Simulation summary

crystal, space group, system, theory, remark, result
TaSi2, P6222, "Cu migration by the vacancy mechanism, on Si's site, paired with a vacancy of Si", r2SCAN, -, "QB(Cu, TS) from Bader charge analysis -0.15 e; magnetic moment of Cu at the transition state 0.0 Bohr magnetons; defect relaxation volume in the saddle-point configuration 1.2 Å^3; minimum Cu-Ta distance at the transition state 2.54 Å; minimum Cu-Si distance at the transition state 2.55 Å"
the gas-phase dissociative electron attachment e⁻ + NMe2Pr → (CH3)2NCH2CH2 + CH3⁻, -, "parent molecule: N,N-dimethylpropylamine", B2GP-PLYP-D3(BJ)//ωB97X-D3(BJ), not checked against measurements, thermodynamic threshold (T = 0 K) 3.71 eV
"fluorinated α-Al2O3(1-102), with 8.2 terminal F and 8.2 bridging F per nm²", -, surface O atom (bonded to 4 Al; 2.4 Å below the surface's top heavy atom; one of 10 alike), PBEsol ΔSCF on r²SCAN+rVV10 geometries, "its lab check passed, but had no case like this; the surface is metastable, as it has a lower form", binding energy Eb of the oxygen 1s level with respect to the vacuum level on a scale anchored to one measured peak 541.19 eV; O 1s BE shift from the substrate signal 0.21 eV
amorphous ternary oxide containing indium and zinc in a mole ratio of 1 to 3, -, "O atom (neighbours Zn at 1.91 Å (which has 4 O), Zn at 1.93 Å (4 O), Zn at 2.00 Å (4 O), In at 2.11 Å (6 O)), quenched sample no. 3, free of defects, convolved with a 1 eV broadening function, energies calibrated on the observed peak of ZnO", LAK with a full core hole on r²SCAN geometries, such values missed their lab check; a learned potential made the glass, onset energy of the oxygen K-edge NEXAFS spectrum at the 0.25 Mb level 532.24 eV; centre of gravity of the oxygen K-edge X-ray absorption spectrum over 528–548 eV 538.41 eV; photon energy of the 1st of 2 absorption maxima at the oxygen K edge 534.5 eV; absorption peak position E_peak at the O K edge (peak 2 of 2) 537.3 eV
"β-Si3N4(0001) (NH2: 6.0 nm⁻², NH: 6.0 nm⁻²)", -, "band of the symmetric Hf-O stretch of O bonded to C and Hf (one mode per cell) at the reacting site after the step N-H* + Hf(OMe)4 → N-Hf(OMe)3* + MeOH, A_cell = 1.5 nm²", r²SCAN+rVV10, "the product may have lower forms; less sure, as it couples to atoms that were held", contribution of the assigned motion to the band 47 %
MgAlSi, Pnma, "at the r2SCAN equilibrium geometry, lattice constants ordered b < a < c", LAK + Boltzmann transport with a constant mean free path, the same calculation in r2SCAN missed its lab check; a component's sign depends on the scattering that is assumed; so anisotropic that a polycrystal's value can lie far from the mean, "low-field ordinary Hall constant at 295 K for a field applied along the a direction (positive if hole-like) -0.220 ×10⁻¹⁰ m³/C; ordinary RH (B ∥ b, B → 0, 295 K) -1.51 ×10⁻¹⁰ m³/C; ordinary weak-field Hall coefficient at 295 K with the field along the c axis (negative for electron-like carriers) -0.965 ×10⁻¹⁰ m³/C; ordinary RH at 295 K (low-field limit, directional average, negative if electron-like) -0.899 ×10⁻¹⁰ m³/C"
a-In–Ga–Zn–O with cation ratio In:Ga:Zn = 1:3:2, -, "H atom (of a hydroxyl; nearest O at 0.975 and 2.18 Å; its O has Ga at 1.91 Å (which has 4 O), Zn at 2.02 Å (4 O), In at 2.53 Å (5 O)) at interstitial H (charge +1; as a hydroxyl; nearest metals Ga at 2.4 Å, Zn at 2.5 Å, Ga at 2.9 Å, In at 3.0 Å and In at 3.0 Å)", LAK on r²SCAN geometries, "such values missed their lab check, which had only other elements; a learned potential made the glass", ²H C_Q 0.266 MHz; quadrupole asymmetry parameter η 0.07
reaction CHC* → CH* + C* on Si-terminated ZrSi2(021) (axes c < a < b), -, -, r²SCAN+rVV10//rev-vdW-DF2, not checked against measurements, ΔEr (each adsorbed species calculated separately) -0.84 eV
Ta4N5, I4/m, at the r2SCAN equilibrium geometry, r²SCAN + spin-orbit coupling + Boltzmann transport with a constant mean free path, not checked against measurements, "relative resistivity change in a transverse magnetic field (orbital effect, averaged over three axes, B times mean free path of 100 T nm) 0.70 %; relative resistivity change in a transverse magnetic field (orbital effect, averaged over three axes, B times mean free path of 1000 T nm) 28 %; orbital magnetoresistance with field parallel to current (average of three axes, B times mean free path = 100 T nm) 0.11 %; orbital magnetoresistance with field parallel to current (average of three axes, B times mean free path = 1000 T nm) 4.0 %"
(10-14) CoCl2, -, "reaction Co(HCOO)* + Cl* + HCOOH(g) → Co(HCOO)2* + HCl(g) at a top Co atom (originally bonded to 5 Cl), A = 1.49 nm² per surface cell", RPBE//r²SCAN+rVV10, not checked against measurements, reaction energy ΔE for taking up the ligand 0.62 eV
periclase (MgO), -, "N_O center, electrically neutral, paramagnetic with 1 unpaired e⁻", PBEsol, sensitive to a small gap between the defect's levels, N self-force constant along the softest principal axis 11.8 eV/Å²; intermediate principal on-site spring constant k_mid of nitrogen 13.7 eV/Å²; N self-force constant along the stiffest principal axis 14.0 eV/Å²
OsSi, Pm-3m, "off-stoichiometric, +0.2 at.% Os", r²SCAN + transition-state theory with r²SCAN vibrations, this method missed its lab check on diffusion in compounds; a lower path may exist; uses lower magnetic states in which it wasn't relaxed, "local Arrhenius slope at 300 °C, as an activation energy, of the net-transport (not tracer) diffusivity of Os 4.62 eV; base-10 logarithm of the net-transport diffusion coefficient of osmium, as distinct from its tracer value, in cm²/s at 100 °C -62.8; base-10 logarithm of the net-transport diffusion coefficient of osmium, as distinct from its tracer value, in cm²/s at 300 °C -42.0; base-10 logarithm of the net-transport diffusion coefficient of osmium, as distinct from its tracer value, in cm²/s at 400 °C -36.0; pre-exponential factor of the net-transport (not tracer) diffusion coefficient of Os 0.04 cm²/s; activation volume for net-transport (non-tracer) diffusion of Os 1.01 atomic volumes"
low-density a-InGaZnO4 (ρ = 5.53 g/cm³), -, "O atom (bonded to 3 In and 1 Zn at 2.06 to 2.20 Å), non-defective cell, melt-quench realization 8", r2SCAN, such values missed their lab check; a learned potential made the glass, ¹⁷O QCC (C_Q) -2.05 MHz; quadrupole asymmetry parameter η 0.45
Ga-site Si near the a-Al2O3/a-InGa3Zn2O8 interface, -, "z = 2.0 Å into amorphous InGa3Zn2O8, with z = 0 at interface 1", TASK, one site in one model; shallow levels aren't counted, charge state stable throughout the band gap of amorphous InGa3Zn2O8 1 e
Hf0.5Zr0.5O2 (polar orthorhombic Pca2₁) doped with Be on 3.12% of the cation sublattice and charge-balanced by vacancies on 1.56% of O sites, -, "(111) film, biaxial strain ε = -2%, one quasi-random cation arrangement in a Zr16Hf15BeO63 cell", r2SCAN, not checked against measurements, cell parameter a 5.224 Å; cell length b 5.013 Å; c lattice parameter 5.055 Å
the gas-phase reaction VO(OiPr)3 → V(O)H(OiPr)2 + Me2CO, -, -, transition-state theory on CCSD(T)//PBE0-D3(BJ), not checked against measurements, log10(k∞/s⁻¹) at 200 °C -8.3; log10(k∞/s⁻¹) at 300 °C -4.3; log10(k∞/s⁻¹) at 400 °C -1.5